First-principles data

1. α-Ge, F at an interstitial site paired with a lattice vacancy, at the measured lattice, charge -3, atom: Ge with 1 F at 1.79 Å and 3 Ge at 2.42 to 2.43 Å, 1.8 Å from the defect: r²SCAN ground-state q_Bader(Ge) 0.51 e, Bader charge difference Δq of Ge (defective minus pristine crystal) 0.51 e